DFT-HSE06 run on trigonal Sn3GeSi8 (P3m1, trigonal), C_{Si} center (site 6 of 8), 1 in 24 (remark: doubtful: the run may have ended in a false, metastable or unconverged electronic or spin state) finished: calculated largest energy gap near the Fermi level = 0.230 eV, calculated electronic gap between occupied and empty levels = 0.230 eV